First-principles data

- monoclinic ordered Hf0.5Ti0.5S2 (space group P21): PET-OMat-S (machine-learned potential) formation enthalpy -1.30 eV per atom
- SnAsTe3, aluminum incorporated on the arsenic sublattice in a sheet, substitution level 1/7: r2SCAN+SOC (remark: doubtful: it includes the strain energy of another functional's geometry) substitution energy -1.31 eV
- orthorhombic ordered SnSe0.5Te0.5 (space group Pmc21): PBEsol bulk elastic modulus 32 GPa
- Ni6Pd2Sn3Sb (space group Pmm2): HSE06 density of states N(E) averaged over approximately EF ± 0.4 eV 0.432 states/eV per atom
- trigonal Cd7HgS6Te2 (space group P3m1): WC calculated gap between the highest occupied and lowest unoccupied levels 0.000 eV
- trigonal magnesium scandium tin oxide MgSc2SnO6 (space group P-3m1): r2SCAN+D3(BJ)-ATM effective mass of electrons 0.59 m₀
- orthorhombic hafnium palladium silicide HfPdSi2 (space group Pmc21): PBEsol lowest ω_opt(Γ) (< 0 if imaginary) -25.61 cm^-1
- monoclinic yttrium platinum silicide Y2Pt6Si (space group C2/m), (110) surface, t_film = 9.5 Å: vdW-DF3-opt1 work function φ 4.08 eV
- GdF3 (space group Pnma), (010) surface, 7.0 Å film: HSE06 calculated energy gap 8.85 eV [measured: GdF3 (Pnma): band gap = 11.0 eV (film)]
- tetragonal Fe4CoNi15 intermetallic (space group P4/mmm), aluminum incorporated on the iron sublattice (site 1 of 2), Al doping level: 25%: r2SCAN a 3.510 Å, length of lattice vector c 17.57 Å, avg. dopant–NN distance (12 neighbors) 2.496 Å, relative change in mean atomic volume 0.274 %
- triclinic HfZrVTe4Se2 (space group P1): PBEsol+DMFT largest persistent d-electron local moment in the paramagnet 1.691 μB, maximum equal-time d-shell moment 2.332 μB, ratio of the quasiparticle effective mass to the band mass 2.603
- tetragonal AuAg2In intermetallic (space group I-4m2), (100) surface, t_film = 6.3 Å: r2SCAN density of states N(E) averaged over approximately EF ± 0.2 eV 0.310 states/eV per atom